DFT results

HSE predicts that an ultrathin sheet of MoS2 (molybdenum disulfide) (uniaxially strained by +0.75% along a shortest lattice vector) has an electron affinity χ of 4.04 eV.
rVV10 predicts that GeIn3SbS7 (P3m1, no. 156) has a calculated density of 4.541 g/cm³, a mean distance to the closest neighbouring atom of 2.655 Å, an a-axis lattice constant of 3.905 Å, a cell length c of 21.14 Å and an In-site bond length averaged over the 6 nearest neighbours of 2.725 Å.
GGA-PBE gives cubic perovskite potassium magnesium fluoride (Pm-3m, no. 221) (-0.5% isotropic strain within the (110) plane) a computed min. direct gap of 7.330 eV.
PET-OMat-S (machine-learned potential) predicts that Ba2LaFe3O9 (P-3m1, no. 164) has a volume per atom of 12.7 A^3/atom.